{"compound": "Ga2TiHf", "space_group": "P4/mmm", "method": "DFT (PBEsol)", "resistivity of a square wire of width 8 nm at 300 K [μΩ·cm]": 23.2}
{"compound": "HgLiKS2", "space_group": "P3m1", "method": "a fit to the RPA's screening (on r²SCAN's bands)", "range-separation parameter [Å⁻¹]": 1.20}